First-principles data

Task: estimate the HSE06+BSE result for tetragonal PbCdF₄ [P4/mmm, No. 123].
Answer: refractive index n at 589 nm with electron-hole interaction 1.886